## CuAgAl₂S₃Te (P1)
r2SCAN results
average distance from Ag to its 4 nearest neighbors: 2.599 Å

## AgSbO₂ (P2₁/m)
PBEsol results
average distance from Ag to its 4 nearest neighbors: 2.386 Å